Crystal; Case; Theory; min. Ti-O bond distance [angstrom]; Largest bond length d(Ti–O) [angstrom]; Titanium–nitrogen bond distance to the surface [angstrom]; z − z(top heavy atom of the adsorbate-free surface) [angstrom]
β-Si3N4(0001) with 6.0 NH2 and 6.0 NH per nm²; Ti atom (bonded to 4 O, and to N of the surface) of intact adsorbed Ti(OMe)4, coverage 0.67 per nm²; r2SCAN+rVV10; 1.83; 1.87; 2.27; 2.2